DFT results

Q: What does vdW-DF-C09 give for HfS$_{2}$Se$_{2}$Sn (No. 10)?
A: The theoretical band gap is 0.00 eV.

Task: estimate the DFT-LDA result for a (110) thin film of BiInMgSn (thickness: approx. 7 Å, indexing: ordered cell).
Answer: density of states within about 0.2 eV of the Fermi level 0.561 states/eV per atom

Q: What does DFT (PBEsol) give for Ba$_{2}$CaGeTe$_{4}$ (No. 10)?
A: The volume is 34.9 Å³/atom.

Q: What does MACE-MPA-0 (machine-learned potential) give for GeYZr (No. 139)?
A: The bulk modulus is 72 GPa.

Task: estimate the DFT-LDA result for a neutral Y vacancy (site 1 of 3) in Y5InAl4 (P4/mmm) (40-atom cell).
Answer: density of states within about 0.4 eV of the Fermi level 0.592 states/eV per atom

Q: What does vdW-DF-cx give for a neutral $\mathrm{V_{Hf}}$ center (10-fold site) in FeHf$_{2}$Si$_{2}$ (No. 12) (vs. pure elements, 30 atoms/cell) (remark: doubtful: it includes the strain energy of another functional's geometry)?
A: The formation energy is 4.24 eV.

Task: estimate the MACE-MPA-0+D3(BJ) (machine-learned potential) result for a neutral $\mathrm{Se_{Te}}$ center (site 1 of 2) in GaIn$_{3}$Se$_{2}$Te$_{2}$ (No. 160) (vs. pure elements, 32 atoms/cell).
Answer: formation energy -0.51 eV

Task: estimate the optB88-vdW result for Cl$_{10}$CsRb$_{3}$Tl$_{2}$ (No. 25) (remark: doubtful).
Answer: hole mass (harmonic mean over directions) 1.995 m_e

Q: What does r2SCAN+SOC give for a neutral $\mathrm{H_{i}}$ center in BaPdSn (No. 198) (vs. pure elements, 24 atoms/cell) (remark: doubtful: it includes the strain energy of another functional's geometry)?
A: The formation energy is -0.10 eV.

Task: estimate the HSE06 hybrid DFT result for a neutral Na vacancy in NaNbS6 (Cc) (32-atom cell).
Answer: theoretical widest gap near the Fermi level 1.550 eV, theoretical gap between filled and empty levels 0.920 eV, net spin moment of the cell 1 μB and largest spin moment on one atom 0.173 μB

Q: What does DFT (PBEsol) give for a neutral $\mathrm{V_{C}}$ center (site 2 of 2) in C$_{4}$OTi$_{5}$ (No. 166) (40 atoms/cell)?
A: The density of states within about 0.4 eV of the Fermi level is 0.333 states/eV per atom.

Q: What does DFT (PBEsol) give for the (010) surface of InGa4AsSb4 (Cm) (8.6 Å film)?
A: The ionization energy is 4.63 eV.

Q: What does DD-RSH-CAM give for CaCd$_{2}$Cs$_{2}$O$_{4}$ (No. 12)?
A: The theoretical widest gap near the Fermi level is 4.038 eV and the theoretical gap between filled and empty levels is 4.038 eV.

Q: What does HSE12s give for a (010) slab of Cd$_{4}$SSe$_{3}$ (No. 12) (3.9 Å slab) (remark: doubtful: this k-mesh is coarse for a metal)?
A: The electron affinity is 4.03 eV.

Task: estimate the DFT (PBEsol) result for Al$_{8}$FeLa$_{4}$Ni$_{4}$Ru$_{3}$ (No. 121).
Answer: density of states within about 0.4 eV of the Fermi level 0.799 states/eV per atom, spin polarisation near the Fermi level -12.34 %, largest spin moment on one atom 1.006 μB and energy of mixing from LaNiRuAl2 and LaNiFeAl2 in the P4/nmm structure 3.520 meV/atom

Q: What does GAM give for a $\mathrm{I_{Se}}$ center (site 2 of 5) in Cd$_{3}$Se$_{5}$TeZn$_{3}$ (No. 156) (1/15 substitution)?
A: The substitution energy is 0.63 eV.

Q: What does DFT (PBEsol) give for CrIn$_{2}$S$_{2}$Se$_{2}$ (No. 74)?
A: The mean distance from S to its 4 nearest neighbours is 2.557 Å.

Q: What does r2SCAN+rVV10+SOC give for a $\mathrm{Sb_{Te}}$ center (site 1 of 3) in MoS$_{5}$Te$_{3}$W$_{3}$ (No. 156) (1/9 substitution)?
A: The substitution energy is 0.76 eV.

Task: estimate the OFR2 result for Ca$_{6}$OSn$_{2}$ (No. 164) (remark: doubtful: it includes the strain energy of another functional's geometry).
Answer: formation energy -1.12 eV/atom

Q: What does r2SCAN+D3(BJ) give for a sheet of Bi4Sb2Se4Te5 (Cm) (2 layers) (remark: doubtful)?
A: The electron affinity is 4.56 eV.

Q: What does SevenNet-0 (machine-learned potential) give for Al$_{4}$CoCu$_{4}$IrPt$_{2}$Zr$_{4}$ (No. 121)?
A: The volume is 15.6 Å³/atom.

Q: What does HSE06 hybrid DFT give for As$_{4}$Ba$_{2}$In$_{2}$Sr (No. 12)?
A: The mean distance from As to its nearest neighbour is 2.657 Å.

Q: What does r2SCAN meta-GGA give for a neutral $\mathrm{Sc_{Ni}}$ center in Ni$_{2}$P$_{2}$Sc (No. 139) (vs. pure elements, 25 atoms/cell)?
A: The formation energy is 1.96 eV.

Q: What does DFT (PBEsol) give for a (10-10) film of YCuPb (about 8 Å thick, with Ni for the outermost Cu)?
A: The work function is 4.48 eV.

Task: estimate the r2SCAN+SOC result for a neutral $\mathrm{V_{Ti}}$ center (site 1 of 3) in N$_{8}$Ti$_{3}$Zr$_{5}$ (No. 10) (32 atoms/cell).
Answer: density of states within about 0.4 eV of the Fermi level 0.311 states/eV per atom

Task: estimate the r2SCAN meta-GGA result for a neutral $\mathrm{V_{Y}}$ center (4-fold site) in AgY$_{4}$ (No. 139) (25 atoms/cell).
Answer: density of states within about 0.4 eV of the Fermi level 1.375 states/eV per atom

Task: estimate the HSE06 hybrid DFT result for a (010) slab of O$_{6}$SbSr$_{2}$Y (No. 14) (5.9 Å slab).
Answer: mean distance to the nearest neighbour 2.049 Å, distance between the film's outermost nuclei 4.965 Å and shortest distance between two atoms 1.897 Å

Q: What does DFT (PBEsol) give for BaCaP$_{2}$Zn (No. 36)?
A: The mean electron effective mass is 0.31 m_e.

Q: What does HSE06 hybrid DFT give for a neutral O vacancy (next to 2 Fe and 2 Ni) in inverse spinel NiFe2O4 (Imma) (28-atom cell) (remark: doubtful)?
A: The theoretical widest gap near the Fermi level is 0.899 eV.

Task: estimate the DFT (PBEsol) result for the (100) surface of SrMg4Ga2 (Cmmm) (6.8 Å film).
Answer: density of states within about 0.2 eV of the Fermi level 0.806 states/eV per atom

Q: What does HSE06 hybrid DFT give for chalcopyrite BCuSe$_{2}$?
A: The theoretical widest gap near the Fermi level is 2.395 eV and the theoretical gap between filled and empty levels is 2.395 eV.

Task: estimate the r2SCAN meta-GGA result for a neutral Se vacancy (next to 1 Mo and 2 Ta) in a sheet of TaMoSe4 (36-atom cell).
Answer: height between the outermost atoms 3.635 Å, mean outward shift of the defect site's first shell of neighbours -0.107 Å and largest shift of a host atom 0.233 Å